Simulation summary

the first transition state in the aqueous cleavage of the Nb-N bond of NbO(OH)2-NHNbO(OH)2 (a cluster model of the oxidised surface of a nitride of Nb) by F⁻ (3 further explicit waters, etchant at 1 mol/L, a path on which the metal first binds the new group; at this point: Nb-F forms) was studied in ωB97M-V/SMD//B3LYP-D4, where its Nb-N Wiberg bond order (bond to the leaving group) equals 0.47, its intrinsic atomic orbital charge on the central Nb equals 1.82 e, its intrinsic atomic orbital charge on the leaving N equals -0.97 e and its Nb-F Wiberg bond order (forming bond) equals 0.05.